First-principles data

According to SevenNet-l3i5 (machine-learned potential), Li$_{3}$RhO$_{4}$ in Cmmm (remark: not the ground state) has a bulk modulus B of 96 GPa.
At the MACE-MPA-0 (machine-learned potential) level, FeCoB in Ima2 shows a bulk modulus B of 240 GPa.
At the MACE-MPA-0 (machine-learned potential) level, NaBTiO$_{4}$ in I$\bar{4}$ shows a bulk modulus B of 55 GPa.
According to MACE-MPA-0 (machine-learned potential), Rh$_{4}$As$_{4}$SO$_{3}$ in Cm has a bulk modulus B of 96 GPa.
According to PBEsol, Pd$_{10}$ZnAg in C2/m has a bulk modulus B of 190 GPa.
According to Stillinger-Weber (force field), CdHgZn$_{2}$Te$_{3}$Se in Cm has a bulk modulus B of 53 GPa.
At the PET-OMAD-S (machine-learned potential) level, Ba$_{2}$ZrSnN$_{4}$ in I$\bar{4}$ shows a bulk modulus B of 76 GPa.
According to PBEsol, CoNiIn$_{2}$ in P4/mmm has a bulk modulus B of 143 GPa.
According to MACE-MPA-0 (machine-learned potential), La$_{2}$Co$_{2}$AlSi in P4mm has a bulk modulus B of 40 GPa.
At the PET-MAD-S 1.6 (machine-learned potential) level, BaLu$_{3}$ in P4/mmm shows a bulk modulus B of 30 GPa.
According to PET-OMAD-S (machine-learned potential), MoTa$_{2}$NbC$_{4}$ in Pmmm has a bulk modulus B of 303 GPa.
According to rVV10, TiPtS2Se2 in P-3m1 has a bulk modulus B of 44 GPa.
According to SevenNet-l3i5+D3(BJ) (machine-learned potential), LaAlCO in R-3m has a bulk modulus B of 130 GPa.
According to PET-OMat-S (machine-learned potential), In2S2Se in I41md has a bulk modulus B of 17 GPa.
According to PBEsol, Pd$_{7}$Al in Fm$\bar{3}$m has a bulk modulus B of 199 GPa.
At the PBEsol level, HgSn4Se5 in I4/m shows a bulk modulus B of 57 GPa.
At the PBEsol level, ScCuNiSn in F$\bar{4}$3m shows a bulk modulus B of 130 GPa.
At the PBEsol level, KInS$_{2}$ in R3m shows a bulk modulus B of 48 GPa.
According to PET-OMAD-S (machine-learned potential), MgLa2HfO6 in R-3 has a bulk modulus B of 114 GPa.
According to HSE06+D3(BJ), Au4Se4Br3Cl in P1 has a bulk modulus B of 26 GPa.
According to SevenNet-l3i5 (machine-learned potential), Ru5GeSi4 in P4/mmm has a bulk modulus B of 260 GPa.
According to PBEsol, MoAl$_{5}$ in P6$_{3}$22 has a bulk modulus B of 127 GPa.
At the PBEsol level, KCuF$_{2}$ in R$\bar{3}$m shows a bulk modulus B of 23 GPa.
At the MACE-MPA-0 (machine-learned potential) level, Mo$_{2}$CP in P6$_{3}$/mmc shows a bulk modulus B of 284 GPa.
According to PET-MAD-S 1.6+D3(BJ) (machine-learned potential), In$_{7}$AlP$_{8}$ in F$\bar{4}$3m has a bulk modulus B of 68 GPa.
According to PET-OMat-S (machine-learned potential), ZnNi$_{2}$Cu$_{3}$ in P6/mmm has a bulk modulus B of 136 GPa.
According to SevenNet-l3i5 (machine-learned potential), Hf4CB3 in Pm-3m has a bulk modulus B of 198 GPa.
According to PET-OMat-S (machine-learned potential), Sr$_{4}$Au$_{2}$N in I4/mmm has a bulk modulus B of 36 GPa.
According to MACE-MPA-0+D3(BJ) (machine-learned potential), HgPtCl6 in C2/m has a bulk modulus B of 18 GPa.
According to HSE06, NiPt$_{3}$Al$_{8}$ in Pm$\bar{3}$m has a bulk modulus B of 135 GPa.
At the PBEsol level, LaPt2Cd2 in I4/mmm shows a bulk modulus B of 107 GPa.
At the PBEsol level, La$_{2}$Hf$_{2}$O$_{5}$Se$_{2}$ in I4/mmm shows a bulk modulus B of 120 GPa.